Simulation summary

Compound; Space group; Case; Method; Decohesion stress at 0.15 Å opening without atomic relaxation [GPa]; Decohesion stress at 0.3 Å opening without atomic relaxation [GPa]; Decohesion stress at 0.45 Å opening without atomic relaxation [GPa]; Decohesion stress at 0.49 Å opening without atomic relaxation [GPa]; Decohesion stress at 0.6 Å opening without atomic relaxation [GPa]; Decohesion stress at 0.8 Å opening without atomic relaxation [GPa]
O2 Zr1; P42/nmc; (100) cleavage, tetragonal structure, cleavage between layers 1.80 Å apart, with Zr and O in the outermost layer of each surface; DFT (r2SCAN); 20.5; 30.1; 33.2; 33.3; 32.5; 28.9